PBEsol on HSE06 geometries predicts that Y on the Hf site neighboring a Cu interstitial in monoclinic hafnium(IV) oxide in P2$_1$/c, monoclinic (charge +1, spin 1/2, about C1 symmetry, nucleus: O with 1 Cu at 1.91 Å, 2 Hf at 2.10 to 2.18 Å and 1 Y at 2.26 Å, 1.91 Å from the atom with the most spin) has an isotropic ¹⁷O hyperfine coupling a of -33.4 MHz, an axial ¹⁷O hyperfine coupling b (A∥ = a + 2b) of -18.6 MHz, a quadrupole coupling eQVzz/h of ¹⁷O of -4.19 MHz and a net spin on the atom (in its Voronoi cell) of 0.113 electrons.
DD-PBE0 on HSE06 geometries gives Pt on Al's site in alpha-Al2O3 in R-3c (charge -1, spin 1, about C3 symmetry, nucleus: O with 4 Al at 1.85 to 1.99 Å, 4.8 Å from the atom with the most spin, mean of 3 alike) an isotropic ¹⁷O hyperfine coupling a of -1.51 MHz, an axial ¹⁷O hyperfine coupling b (A∥ = a + 2b) of -0.43 MHz, a quadrupole coupling eQVzz/h of ¹⁷O of 2.85 MHz and a net spin on the atom (in its Voronoi cell) of 0.004 electrons.
PBEsol on HSE06 geometries predicts that Ga on the Zr site neighboring Ge on the Zr site in m-zirconium(IV) oxide (charge 0, spin 1/2, about C1 symmetry, nucleus: O with 1 Ga at 1.91 Å and 2 Zr at 2.21 to 2.25 Å, 2.26 Å from the atom with the most spin) (remark: a lower, rearranged state exists) has an isotropic ¹⁷O hyperfine coupling a of -46.7 MHz, an axial ¹⁷O hyperfine coupling b (A∥ = a + 2b) of -59.4 MHz, a quadrupole coupling eQVzz/h of ¹⁷O of -4.34 MHz and a net spin on the atom (in its Voronoi cell) of 0.382 electrons.